DFT results

Calculations on γ′-TiCo$_{3}$ with r2SCAN (remark: doubtful) yield a total magnetic moment per atom of 0.7 Bohr magnetons per atom. Calculations on a freestanding sheet of tetragonal MoFeO4Cl (P4/nmm, No. 129) (2 layers) with optB88-vdW (remark: not the ground state) yield a total magnetic moment per atom of 0.7 Bohr magnetons per atom. With TM, we obtain for FeCo5 (P4/mmm) a total magnetic moment per atom of 1.8 Bohr magnetons per atom. With r²SCAN+rVV10, we obtain for the (100) surface of HfMoO4 (Cmmm) (13.4 Å film) a total magnetic moment per atom of 0.3 Bohr magnetons per atom. With PBEsol, we obtain for the (110) surface of Sc$_{2}$CrF$_{8}$ (C2/m) (film thickness 10.2 Å) a total magnetic moment per atom of 0.4 Bohr magnetons per atom. Calculations on the (110) surface of rutile vanadium dioxide (P4$_{2}$/mnm) (film thickness 12.8 Å) with HSE12s yield a total magnetic moment per atom of 0.3 Bohr magnetons per atom. Calculations on MoRh$_{2}$Co (Pmm2) with r2SCAN yield a total magnetic moment per atom of 0.3 Bohr magnetons per atom. With PBEsol, we obtain for RhCo$_{2}$Ir$_{6}$ (Immm) (remark: doubtful) a total magnetic moment per atom of 0.1 Bohr magnetons per atom. Calculations on Mn2SnF6 (P-31m) with PBEsol yield a total magnetic moment per atom of 1.1 Bohr magnetons per atom. With r2SCAN, we obtain for the (001) surface of FeSbSe (P2$_{1}$/c) (film thickness 11.3 Å) (remark: doubtful) a total magnetic moment per atom of 0.3 Bohr magnetons per atom. With HSE06, we obtain for Ti$_{6}$WO$_{12}$ (R$\bar{3}$) a total magnetic moment per atom of 0.3 Bohr magnetons per atom. With TM, we obtain for MnPdAl2 (P4/mmm) a total magnetic moment per atom of 0.5 Bohr magnetons per atom. With GAM, we obtain for MnNiSe4 (C2/m) a total magnetic moment per atom of 0.5 Bohr magnetons per atom. Calculations on the (100) surface of TaCo$_{2}$Al$_{5}$ (I4/mmm) (film thickness 3.9 Å) with HSE03 yield a total magnetic moment per atom of 0.4 Bohr magnetons per atom. With r2SCAN, we obtain for Fe3S (I-4) a total magnetic moment per atom of 1.7 Bohr magnetons per atom. With r²SCAN+D3(BJ), we obtain for a sheet of Zr3VTe8 (R-3m) (2 layers) (remark: doubtful: the cells may be in different spin or electronic states, so their differences needn't come from the stated change) a total magnetic moment per atom of 0.1 Bohr magnetons per atom.